Computed values

non-crystalline InGaZnO4 formed by cooling at 270 kelvin per picosecond, In atom (bonded to 5 O; to 6 O without the defect; 2.37 Å from the defect) at an O vacancy (charge +2; the missing O was bonded to 2 In and 2 Zn; nearest metals In at 2.4 Å, Zn at 2.4 Å, In at 2.4 Å, Zn at 2.5 Å and Zn at 3.2 Å) by HSE06 on r2SCAN geometries (remark: such values missed their lab check, which had only other elements; a learned potential made the glass; the sign means little, as η is near 1) -> nuclear quadrupole interaction constant C_Q(¹¹⁵In) 202 MHz
amorphous In-Ga-Zn oxide (In:Ga:Zn = 2:1:3), In atom (neighbours O at 2.05, 2.10, 2.17, 2.18 and 2.20 Å; nearest metal Zn at 3.00 Å; 3.73 Å from the defect) at interstitial H (charge +1; as a hydroxyl; nearest metals Zn at 2.3 Å, Zn at 2.3 Å, Zn at 2.7 Å, Zn at 2.7 Å and Ga at 2.8 Å) by r²SCAN (remark: such values missed their lab check, which had only other elements; a learned potential made the glass) -> nuclear quadrupole interaction constant C_Q(¹¹⁵In) 33 MHz, asymmetry ηQ of the quadrupole coupling tensor 0.83
amorphous In-Ga-Zn oxide (In:Ga:Zn = 2:1:1), In atom (bonded to 5 O; 2.60 Å from the defect) at interstitial H (charge -1; as H on metal; nearest metals Zn at 1.5 Å, Ga at 2.1 Å, In at 2.6 Å, In at 3.2 Å and Ga at 3.5 Å) by r²SCAN (remark: such values missed their lab check, which had only other elements; a learned potential made the glass; usually not the lowest form at this charge) -> nuclear quadrupole interaction constant C_Q(¹¹⁵In) -231 MHz, asymmetry ηQ of the quadrupole coupling tensor 0.61
amorphous InGaZnO_x (In/Ga/Zn molar ratio 4/1/1), In atom (bonded to 5 O and 1 H; to 6 O without the defect; 2.13 Å from the defect) at an O vacancy holding two H (charge 0; as two H on metals; the missing O was bonded to 2 In, 1 Ga and 1 Zn; nearest metals Ga at 2.0 Å, In at 2.4 Å, Zn at 2.4 Å, In at 2.5 Å and In at 3.2 Å) by r²SCAN (remark: such values missed their lab check, which had only other elements; a learned potential made the glass) -> nuclear quadrupole interaction constant C_Q(¹¹⁵In) 238 MHz, asymmetry ηQ of the quadrupole coupling tensor 0.63
amorphous InGaZnO_x (In/Ga/Zn molar ratio 10/1/1), In atom (bonded to 5 O; 3.68 Å from the defect) at interstitial H (charge -1; as H on metal; nearest metals In at 1.8 Å, In at 2.0 Å, Ga at 3.2 Å, In at 3.3 Å and Zn at 3.5 Å) by r²SCAN (remark: such values missed their lab check, which had only other elements; a learned potential made the glass; usually not the lowest form at this charge) -> nuclear quadrupole interaction constant C_Q(¹¹⁵In) -163 MHz, asymmetry ηQ of the quadrupole coupling tensor 0.61
amorphous InGaZnO_x (In/Ga/Zn molar ratio 3/1/2), In atom (bonded to 6 O at 2.15 to 2.30 Å), defect-free, quenched sample 3 by r2SCAN with semicore states (remark: such values missed their lab check, which had only other elements; a learned potential made the glass) -> nuclear quadrupole interaction constant C_Q(¹¹⁵In) 163 MHz
amorphous InGaZnO_x (In/Ga/Zn molar ratio 4/2/3), In atom (bonded to 5 O at 2.08 to 2.21 Å), defect-free, quenched sample 2 by HSE06 on r2SCAN geometries (remark: such values missed their lab check, which had only other elements; a learned potential made the glass) -> nuclear quadrupole interaction constant C_Q(¹¹⁵In) 310 MHz
In2O3 with an amorphous structure, In atom (bonded to 6 O at 2.03 to 2.35 Å), defect-free, quenched sample 4 by r2SCAN with semicore states (remark: such values missed their lab check, which had only other elements; a learned potential made the glass) -> nuclear quadrupole interaction constant C_Q(¹¹⁵In) -256 MHz